DFT results

We ran r²SCAN on Pt₂CaNaGe in C2 and found that its computed energy gap is 0.0 eV.
We ran r²SCAN on CoNiCa₂N₂ in P4₂/mnm and found that its computed energy gap is 0.0 eV.
When SrCu2GeS4 in I-42m is calculated with HSE, the computed energy gap is 1.8 eV. In experiments on SrCu2GeS4 (trigonal), the band gap is 2.8 eV.
When Sn₂Cu₄Sr in I4/mcm is calculated with r²SCAN, the computed energy gap is 0.0 eV.
When tetragonal copper cadmium germanium selenide is calculated with HSE, the computed energy gap is 0.8 eV. As measured, it has a band gap of 1.2 eV (α, stannite type).
When Al₃Co in P6₃/mmc is calculated with r²SCAN, the computed energy gap is 0.0 eV.
We ran HSE on CdMg₄Te₅ in I4̄ and found that its computed energy gap is 3.0 eV.
We ran r²SCANh on Cu₃PSe₂S₂ in Pmn2₁ and found that its computed energy gap is 1.6 eV.
When N₆SO₂ in C2/c is calculated with HSE, the computed energy gap is 5.0 eV.
When Mo₂Zn₃O₉ in P2₁/m is calculated with HSE, the computed energy gap is 4.4 eV.
We ran DD-RSH-CAM with spin-orbit coupling on CdBa₂Te₃ in Pnma and found that its computed energy gap is 2.2 eV.
We ran HSE on SrHgSiSe4 in Ama2 and found that its computed energy gap is 2.4 eV.
We ran HSE on AlLi₄SbO₆ in C2 and found that its computed energy gap is 6.0 eV.
When ilmenite-type MnZnO₃ is calculated with r²SCAN+rVV10, the computed energy gap is 2.1 eV.
We ran HSE on HgAg₂GeTe₂S₂ in C2 and found that its computed energy gap is 1.1 eV.
We ran HSE on BaLaCuTe3 in Pnma and found that its computed energy gap is 1.4 eV.
We ran HSE on In₂CuLiTe₄ in I4̄ and found that its computed energy gap is 1.6 eV.
When Sn₈TiHg₇Ag₁₆Se₈S₂₄ in Cm is calculated with HSE, the computed energy gap is 0.0 eV.
When InKSb₄ in Pnma is calculated with HSE, the computed energy gap is 0.7 eV.
We ran HSE on Sr₆P₃N in R3̄ and found that its computed energy gap is 1.6 eV.
When Zn₂HgTe₃ in Cc is calculated with DD-RSH-CAM with spin-orbit coupling, the computed energy gap is 1.5 eV.
When LiSc15C8 in P3m1 is calculated with r²SCAN, the computed energy gap is 0.0 eV.
We ran r²SCAN on stillwellite-type lanthanum borogermanate in P3₁ and found that its computed energy gap is 4.8 eV.
When Al₅Si in Cmmm is calculated with r²SCAN, the computed energy gap is 0.0 eV.
We ran HSE on LaGd15Cu16O48 in R32 and found that its computed energy gap is 2.0 eV.
When Y3SbO6 in R-3 is calculated with HSE, the computed energy gap is 3.1 eV.
We ran HSE on bismuth orthoborate in P2₁/c and found that its computed energy gap is 4.4 eV.
We ran HSE on Bi3HfGe6O18 in P1 and found that its computed energy gap is 1.8 eV.
We ran r²SCANh on Ca₈Ge₇SbO₂₄ in P1̄ and found that its computed energy gap is 0.0 eV.
When Tm₂PbSe₄ in I4̄2d is calculated with HSE (remark: 4f levels left out), the computed energy gap is 2.3 eV.
When TaCs₁₀AsS₈Cl₄ in Imm2 is calculated with HSEsol, the computed energy gap is 3.6 eV.
When GaIn₇O₁₂ in C2/c is calculated with HSE, the computed energy gap is 2.7 eV.